DFT results

We ran DD-PBE0 on HSE06 geometries on a Ge-on-Al substitution complexed with a N self-interstitial (Ge_{Al}–N_{i}) in wurtzite aluminum nitride (charge +1, spin 1/2, about Cs symmetry, nucleus: Ge with 4 N at 1.83 to 1.86 Å, part of the defect, 1.83 Å from the atom with the most spin) (remark: the isotropic part lacks core polarization) and found that its isotropic component of the germanium-73 hyperfine tensor is 12.8 MHz and its uniaxial part (A∥ − A_iso)/2 of the Ge-73 hyperfine tensor is 0.48 MHz.

We ran r2SCAN on HSE06 geometries on Mo on Ge's site in rutile GeO2 in P42/mnm (charge 0, spin 1, about D2h symmetry, nucleus: Ge with 6 O at 1.86 to 1.91 Å, 3.47 Å from the atom with the most spin, mean of 4 alike) (remark: the isotropic part lacks core polarization) and found that its isotropic component of the germanium-73 hyperfine tensor is -8.62 MHz and its uniaxial part (A∥ − A_iso)/2 of the Ge-73 hyperfine tensor is -0.26 MHz.

When Sb on Ge's site next to a vacancy of Ge in diamond-cubic Ge in Fd-3m (at the measured lattice, charge 0, spin 1/2, about Cs symmetry, nucleus: Ge with 4 Ge at 2.45 to 2.47 Å, 2.47 Å from the atom with the most spin) is calculated with r2SCAN on HSE06 geometries (remark: the isotropic part lacks core polarization), the isotropic component of the germanium-73 hyperfine tensor is -8.26 MHz and the uniaxial part (A∥ − A_iso)/2 of the Ge-73 hyperfine tensor is -2.13 MHz.

We ran DFT-HSE06 on a substitutional Ge dopant complexed with a substitutional N dopant (Ge_{C}–N_{C}) in cubic diamond (carbon) (charge 0, spin 1/2, about Cs symmetry, nucleus: Ge with 1 N at 1.73 Å and 3 C at 1.77 to 1.79 Å, part of the defect, 2.69 Å from the atom with the most spin) (remark: the isotropic part lacks core polarization) and found that its isotropic component of the germanium-73 hyperfine tensor is 0.94 MHz and its uniaxial part (A∥ − A_iso)/2 of the Ge-73 hyperfine tensor is 0.25 MHz.